DFT results

According to r2SCAN on r2SCAN+rVV10 geometries, a C atom (in C2H5; bonded to 2 H and C, and to In of the surface) of reacted ZnEt2 (split into C2H5Zn (on O) and C2H5 (on In)) on bare amorphous InGaZnO$_{4}$ substrate (adsorption density 0.86 nm⁻²) (remark: one small patch, and a learned potential made the glass; other products may be lower) has a net Bader charge of the carbon atom in the ground state of -0.31 e, a Bader charge of C with the core hole (hole charge included) of -1.15 e and a core-hole-induced increase in the adsorbate's Bader electron count (overestimates CT) of 0.44.